Calculated properties

Formula  Symmetry  Method  Calculated density [g/cm³]  Average nearest-neighbor distance [Å]  Lattice parameter a [Å]  Unit cell dimension c [Å]  Mean bond length between the Cd site and its 8 nearest neighbours [Å]
Sc3CdGa2  P4/mmm  r²SCAN  5.449  2.913  3.373  10.36  3.040